Computed values

formula; space group; case; theory; remark; result
NbAu₂Ag; Cm; neutral missing niobium atom, 36-site supercell; HSE12; -; DOS within ~0.4 eV of E_F 0.401 states/eV per atom
Ba₂Au₂Sn; Immm; (1 0 0)-oriented surface, film 9.5 angstroms in thickness; r²SCAN; doubtful; DOS within ~0.2 eV of E_F 0.486 states/eV per atom
La4CoTe2; I4/mmm; (100) surface, 7.3 Å film; GGA-PBEsol; -; surface energy σ 0.63 J/m²
hexagonal GdInO₃; -; -; SCAN+rVV10; doubtful: it includes the strain energy of another functional's geometry; formation energy -2.86 eV per atom
Pt₂S₃Se; Cm; 2D sheet, thickness 1 layer; PET-MAD-S 1.6 (machine-learned potential); doubtful: it includes the strain energy of another functional's geometry; formation energy -0.44 eV per atom
ZrTi2Te6; P-31m; Mo substituting for Ti, 1 in 6; rev-vdW-DF2; -; substitution energy 2.14 eV
Sr₃IrN₃; P6₃/m; (0001)-oriented surface, film 7.9 angstroms in thickness; HSE; -; computed bandgap 0.00 eV
pyrite-type PtN₂; -; nickel replacing platinum, sublattice concentration 1/16; PBEsol+DMFT; -; "long-time d-shell moment in the paramagnet (maximum over sites) 0.016 μB; largest instantaneous d-electron local moment 1.151 μB"
LaAu2ZnAl2; P-3m1; (11-20) surface, 6.6 Å film; WC; doubtful: it includes the strain energy of another functional's geometry; surface energy σ 1.35 J/m²
In₂GaNSb₂; P3m1; (112̄0)-oriented surface, film 4.1 angstroms in thickness; HSE; doubtful: this k-mesh is coarse for a metal; ionisation energy 5.53 eV
VTe₂; P3̄m1; -; PBEsol+DMFT; -; "long-time d-shell moment in the paramagnet (maximum over sites) 1.111 μB; largest instantaneous d-electron local moment 2.163 μB"
ZrSeHI; R3m; 2D sheet, 3-layer-thick film; r2SCAN+D3(BJ); doubtful; work function φ 2.69 eV